Computed values

rhombohedral Pt₂PdSi₄ [#166] was studied in MACE-MPA-0 (machine-learned potential), where its B0 equals 152 GPa. Within DFT (PBEsol), monoclinic In₂GaAl₂P₃Sb₂ [#5] is found to have an E_f of -0.21 eV atom⁻¹.